Simulation summary

a (10-15) grain boundary in Ru with C in hole 1 and S for its roomy atom and S for its tight atom was studied in PET-MAD (a learned potential), where its grain boundary segregation energy per defect equals -1.05 eV, its grain boundary energy equals 0.163 J m⁻² and its excess free volume equals 1.06 Å.